First-principles data

DFT (r2SCAN) predicts that Sn₄P₃ (No. 166) (r2SCAN-relaxed structure) has an average Fermi velocity of 9.25 ×10⁵ m/s. DFT-PBEsol gives Sr₂Pt₂In (No. 15) (r2SCAN-relaxed structure, b < c < a) an average Fermi velocity of 4.27 ×10⁵ m/s. DFT-PBEsol predicts that Lu₃NiGa₅ (No. 189) (r2SCAN-relaxed structure) has an average Fermi velocity of 5.19 ×10⁵ m/s. hybrid DFT (HSE06) predicts that Heusler YAg₂In (r2SCAN-relaxed structure) has an average Fermi velocity of 8.72 ×10⁵ m/s. DFT (r2SCAN) gives Bi₃Se₄ (No. 166) (r2SCAN-relaxed structure) (remark: without dispersion, so weakly bound layers or chains may lie too far apart) an average Fermi velocity of 5.76 ×10⁵ m/s. r2SCAN+SOC predicts that CaIrSi₃ (No. 107) (r2SCAN-relaxed structure) has an average Fermi velocity of 6.10 ×10⁵ m/s. hybrid DFT (HSE06) predicts that ScPd (Pm-3m) (r2SCAN structure) has an average Fermi velocity of 8.75 ×10⁵ m/s. r2SCAN+SOC predicts that YCu₂Sn₂ (No. 129) (r2SCAN-relaxed structure) has an average Fermi velocity of 7.31 ×10⁵ m/s. hybrid DFT (HSE06) gives L10 PdZn (P4/mmm) (r2SCAN structure) an average Fermi velocity of 14.1 ×10⁵ m/s. DFT (r2SCAN) gives Nb₃Al₂C (No. 213) (r2SCAN-relaxed structure) an average Fermi velocity of 3.11 ×10⁵ m/s. LAK predicts that CsCl-type MgTl (r2SCAN-relaxed structure) has an average Fermi velocity of 15.5 ×10⁵ m/s. LAK gives LaPdIn₂ (No. 63) (r2SCAN-relaxed structure, a < c < b) an average Fermi velocity of 3.97 ×10⁵ m/s. DFT (r2SCAN) gives Pt3Bi2S2 (I213) (r2SCAN structure) an average Fermi velocity of 6.67 ×10⁵ m/s. hybrid DFT (HSE06) gives WC-type NbN (P-6m2) (r2SCAN structure) (remark: its Fermi surface is small, so slight doping could change this greatly) an average Fermi velocity of 4.70 ×10⁵ m/s. r2SCAN+SOC predicts that Ba₅Ga₅Pb (No. 187) (r2SCAN-relaxed structure) has an average Fermi velocity of 4.55 ×10⁵ m/s. DFT-PBEsol predicts that Ba (Fm-3m) (r2SCAN structure) (remark: the lattice has imaginary phonons at 295 K in one or more functionals) has an average Fermi velocity of 2.97 ×10⁵ m/s.